DFT results

Q: What does DFT (PBEsol) give for the band of the bend of OH bonded to Hf and Si (one mode per cell) at the reacting site before the step O-Hf(OMe)3* + H2O → O-Hf(OH)(OMe)2* + MeOH (earlier: Hf(OMe)4 monomer binds at O-H and loses OMe as MeOH) on SiO₂(101) (α-cristobalite, 4.9 single silanols/nm²) (cell area 1.6 nm²) (remark: not checked against measurements)?
A: The IR intensity per cell from the dynamic dipole normal to the surface is 78 km/mol.